DFT results

| formula | case | functional | remark | mean abs(C_Q) of O-17 over all sites [MHz] | ¹⁷O QCC C_Q (mean magnitude over the 54 oxygen atoms coordinated to 3 metal centers) [MHz] | ¹⁷O QCC C_Q (mean magnitude over the 40 oxygen atoms coordinated to 4 metal centers) [MHz] |
|---|---|---|---|---|---|---|
| low-density amorphous InGaZnO$_{4}$ (5.53 g/cm³) | 96 O atoms, pristine, quenched model 3 | r2SCAN | such values missed their lab check; a learned potential made the glass | 3.93 | 4.89 | 2.65 |